Compound  Symmetry  Case  Theory  RPBE formation energy with respect to the mixture of competing phases [meV per atom]
orthorhombic niobium nickel boride NbNiB  No. 63  compare: mixture  RPBE against the same mixture  -5